Calculated properties

PBEsol predicts that the band of the O-H stretch of weakly hydrogen-bonded OH bonded to Si (the lower in wavenumber of 2 such; one mode per cell) at the reacting site before the step O-HfCl3* + glycol → O-HfCl2(OCH2CH2OH)* + HCl (earlier: HfCl4 binds at O-H and loses Cl as HCl) on Q³ α-cristobalite SiO2(101) surface (4.9 SiOH nm⁻²) (1.6 nm² cell) (remark: not checked against measurements; rough, from few k-points) has an IR intensity per cell summed over both in-plane directions of 520 km/mol.
r²SCAN+rVV10 predicts that the ligand transfer F* + Si(CH3)4 → CH3* + SiF(CH3)3, which hands CH3 to a top Al atom (originally bonded to 5 F) on α-AlF3 (11-20) surface (1.39 nm² cell) (remark: not checked against measurements) has an energy of the most strongly bound state found relative to the separated reactants of -1.33 eV and a ΔE (most strongly bound state found → separated products) of 1.50 eV.
rev-vdW-DF2 gives the solid phase of Os(CO)4Cl2 (molecular crystal, space group C2/c, 2 formula units per primitive cell) (remark: this method missed its lab check on differences between like compounds; probably too high, as the crystal has no thermal expansion or disorder) a subl. entropy (298 K, 1 bar) of 206 J/(mol K).
ωB97M-V//ωB97X-D3(BJ) predicts that the gas-phase dissociative electron attachment e⁻ + GaCl2(hfac) → GaCl(hfac)⁻ + Cl (hfac: hexafluoroacetylacetonato) (remark: not checked against measurements) has a thermodynamic threshold (T = 0 K) of 1.15 eV.
optB86b-vdW on r²SCAN geometries gives vacancy-mediated W diffusion in V2AlC [P6_3/mmc, hexagonal] (on Al's site, paired with a vacancy of Al) (remark: not checked against measurements; activation energies built on it missed their lab check) an E_m in the (001) plane of 1.33 eV and a peak energy of the highest impurity–vacancy exchange step, measured from the most strongly bound impurity–vacancy pair of 1.33 eV.
r²SCAN+rVV10 predicts that the band of the symmetric Mo-N stretch of NH bonded to two Mo and N (mixed with the skeletal bend at NH bonded to two Mo and N; one mode per cell) at the reacting site after the step N2H4 → NHNH2* + H* (N2H4 dissociates at a bond to H) on Mo(110)-(2×1)-O with O in threefold hollows at half-monolayer coverage (1.1 nm² cell) (remark: not checked against measurements; the product may have lower forms) has an I_IR per cell (E ⊥ surface) of 1.2 km/mol.
r2SCAN gives Be_i at the As-terminated core of the 90° Shockley partial in GaAs [F-43m, cubic] (Burgers vector 1/6⟨112⟩, line along ⟨110⟩, glide plane (111), core structure: glide set, with the double-period reconstruction, one defect per 16.0 Å of line) a Be nearest-neighbour distance at the dislocation core (q = -2) of 2.08 Å, a Löwdin atomic charge of Be at the dislocation core (defect charge state -2) of 1.38 e, a distance from the dislocation core center to the most stable site, q = -2 of 1.2 Å and a percentage excess in Voronoi volume, in the pristine core, at its preferred site in charge state -2 of 2.6 %.
r²SCAN on HSE06 geometries gives Al on Hf's site next to N on O's site in HfO2 [Pca21] (charge +3, spin 1/2, on the O site with 3 Hf at a mean 2.10 Å, about C1 symmetry) (remark: the electron may be partly the host's own) a sum of Al atomic spin populations of 0.02 electrons, a sum of Hf atomic spin populations of 0.02 electrons, a sum of N atomic spin populations of 0.57 electrons and a sum of O atomic spin populations of 0.40 electrons.
r2SCAN predicts that N_O + F near the interface of amorphous HfO2 on amorphous In2O3 (5.5 Å into the amorphous In2O3 from interface 1) (remark: one site in one model; shallow levels aren't counted; includes a wider rearrangement of the stack; its depth differs with its charge) has a charge state stable throughout the band gap of amorphous In2O3 of 6 e.
r²SCAN+rVV10//rev-vdW-DF2 predicts that SiH3 adsorbed on the Si-terminated Mo3Si(110) surface precovered with 14.8 Si atoms/nm² (1.35 nm² cell) (remark: the same calculation in rev-vdW-DF2 missed its lab check on clean surfaces; the surface itself rearranges; the layer has a lower arrangement that the search missed) has a formation energy relative to SiH4(g) and H2(g) of -0.54 eV and a shift in adsorption energy vs. the clean surface (positive if weaker) of 0.78 eV.
PBEsol ΔSCF on HSE06 geometries gives a Zr atom (bonded to 5 O at 1.94 to 2.16 Å; 2.0 Å from the defect's centre; 1.3 Å into the amorphous Hf0.5Zr0.5O2 from the interface) at an O vacancy (charge +2; 0.3 Å into the amorphous Hf0.5Zr0.5O2 from the interface) in a stack of bilayer of a-Hf0.5Zr0.5O2 on top of a-SiO2 (remark: atoms' shifts narrowly missed their lab check; one small model of the interface; includes a wider rearrangement of the stack; atoms move off their sites) a Zr 3d core-electron binding energy shift (ΔCEBE), zeroed at the interior average of the amorphous Hf0.5Zr0.5O2 film without the defect of 0.83 eV, an initial-state term of the Zr 3d XPS chemical shift, measured from the mean peak position within the amorphous Hf0.5Zr0.5O2 layer of the model without the defect of 0.71 eV and a total minus initial-state Zr 3d BE shift, both measured from the mean line inside the amorphous Hf0.5Zr0.5O2 with the defect absent of 0.12 eV.
PBEsol predicts that the band of the skeletal bend at C bonded to three C and Pt (mixed with the rock of CH2 bonded to C and Ir; the 3rd highest in wavenumber of 3 such; one mode per cell) at the reacting site after the step Pt(MeCp)Me3 → C9H15Pt* + H* (Pt(MeCp)Me3 dissociates at a C-H bond of the ring's methyl) on clean Ir(111) (1.0 nm² cell) (remark: not checked against measurements; the product may have lower forms) has an I_IR per cell (E ⊥ surface) of 0.0 km/mol.
HISS predicts that the Zr_Ga–Vac_O complex in beta-Ga2O3 (on the Ga site with 6 O neighbours at a mean 2.00 Å and the O site with 3 Ga neighbours at a mean 1.87 Å, net spin 1 μB at charge +2 and 0 μB at charge +1, in a metastable form at charge +2) (remark: one charge is never the lowest (negative U); the pair isn't bound at some charges; the host also self-traps holes; such values missed their lab check) has a free-to-bound emission linewidth at 0 K (hole capture in charge state +1) of 0.53 eV.
r2SCAN gives GaP (F-43m) at 6.25% C occupancy of the P site (1.5×10²¹ C atoms per cm³) (periodic array of neutral dopants, at the undoped r2SCAN lattice, no spin-orbit coupling) (remark: not checked against measurements) a free-hole count per dopant of 1.
HISS predicts that H interstitial in amorphous In-W-O (In:W = 14:1) (156-atom sample no. 5, Fermi level at the conduction band minimum, against ½H2) (remark: a learned potential made the glass; not checked against measurements) has a ΔE_f of the most stable configuration among the sites, q = +1 of -1.26 eV, a ΔE_f(q = -1) at the lowest-energy site, with q = -1 limited to the hydride of 0.50 eV and a most-stable-site formation energy (charge -1, OH plus two adjacent trapped electrons) of -0.38 eV.
G0W0@ωB97X-D3(BJ)//ωB97X-D3(BJ) predicts that gaseous YEt2(OH) (name: diethyl(hydroxo)yttrium) (remark: not checked against measurements) has a vertical ionization energy from occupied level 7 (counted from the HOMO, degenerate levels as one) of 14.8 eV, a vertical ionization energy from occupied level 8 (counted from the HOMO, degenerate levels as one) of 15.2 eV, a vertical ionization energy from occupied level 9 (counted from the HOMO, degenerate levels as one) of 15.2 eV, a vertical ionization energy from occupied level 10 (counted from the HOMO, degenerate levels as one) of 15.5 eV, a vertical ionization energy from occupied level 11 (counted from the HOMO, degenerate levels as one) of 19.5 eV and a vertical ionization energy from occupied level 12 (counted from the HOMO, degenerate levels as one) of 23.8 eV.
LAK on r²SCAN geometries predicts that an O atom (bonded to 2 In, 1 Ga and 1 Zn; 2.79 Å from the defect) at an O vacancy with one H 2.3 Å away (charge -1; as H on metal; the missing O was bonded to 1 In, 1 Ga and 1 Zn; the metals nearest to the vacant site are Ga at 1.6 Å, In at 1.8 Å, Zn at 2.6 Å, Zn at 2.9 Å and Ga at 3.4 Å) in amorphous InGaZnO_x (In/Ga/Zn molar ratio 2/1/1) (remark: such values missed their lab check; a learned potential made the glass; metals trap two of the electrons, and in HSE06 such forms are almost never as stable as charge +1) has a ¹⁷O QCC (C_Q) of 2.36 MHz.
r2SCAN predicts that ScN [Fm-3m, cubic] (in shear on (110) along [1-10], other stresses relaxed) has a stored elastic energy under 1.4% shear deformation of 1.0 meV per atom and a stored elastic energy under 3.5% shear deformation of 6.6 meV per atom.
LAK on r²SCAN geometries predicts that an O atom (bonded to 3 In; 2.86 Å from the defect) at interstitial H (charge -1; as H on metal; nearest metals Ga at 1.8 Å, In at 1.9 Å, Zn at 3.0 Å, In at 3.4 Å and In at 3.4 Å) in amorphous In-Ga-Zn oxide (In:Ga:Zn = 3:1:1) (remark: such values missed their lab check; a learned potential made the glass; usually not the lowest form at this charge) has a ¹⁷O QCC (C_Q) of 4.54 MHz.
HSE06 predicts that an O vacancy with added S near the interface of amorphous Al2O3 on amorphous InGa3Zn2O8 (0.3 Å into the amorphous InGa3Zn2O8 from interface 1) (remark: one site in one model; the glass itself may hold the carrier; the passivant doesn't stay bonded at the defect; includes a wider rearrangement of the stack; an unsure charge correction; its depth differs with its charge; this method missed its lab check) has an ε(+6/0) − E_VBM, a-InGa3Zn2O8 of 2.05 eV.
RPBE on r²SCAN+rVV10 geometries gives ferroelectric orthorhombic (Pca2_1) Hf0.5Zr0.5O2(001) sandwiched between RuAl(110) electrodes under short-circuit conditions (8 cation planes thick, ordered alloy, CsCl-type RuAl strained to fit the film, abrupt single-domain model, polarization counted from cubic fluorite, with 1/2 O added for each outermost cation at its top interface) (remark: not checked against measurements) an average electron barrier of the two contacts, poled up minus poled down of -0.03 eV and an energy of the up-polarized state relative to the down-polarized state of -0.30 J/m^2.
HSE06 on r²SCAN+rVV10 geometries gives polar orthorhombic (Pca21) Hf0.5Zr0.5O2 with Ti on 12.5% of the cation sites ((001) film at -2% biaxial strain, one quasi-random Hf14Zr14Ti4O64 cell) (remark: not checked against measurements) a computed band gap (counting any defect levels) of 4.7 eV.
LAK on r²SCAN geometries predicts that a Ga atom (bonded to 5 O; 3.93 Å from the defect) at an O vacancy holding one H (charge -1; as H on metal; the missing O was bonded to 3 In and 1 Ga; nearest metals Ga at 1.8 Å, In at 2.2 Å, In at 2.4 Å, In at 2.7 Å and Ga at 2.8 Å) in In-Ga-O in the amorphous phase (In:Ga at. ratio 1:2) (remark: such values missed their lab check; a learned potential made the glass; metals trap two of the electrons, and in HSE06 such forms are almost never as stable as charge +1; includes a lasting rearrangement of the glass) has a quadrupole interaction constant C_Q of the ⁷¹Ga nucleus of -27.1 MHz.
PBEsol on rescaled r²SCAN geometries gives P bound to the Zr vacancy in ZrN [Fm-3m, cubic] (remark: not checked against measurements) a log₁₀(N_vac/N_host) for a trapped P fraction of 0.5 at T = 100 °C of -41.5, a log₁₀(N_vac/N_host) for a trapped P fraction of 0.5 at T = 400 °C of -23.3 and a log₁₀(N_vac/N_host) for a trapped P fraction of 0.5 at T = 800 °C of -14.9.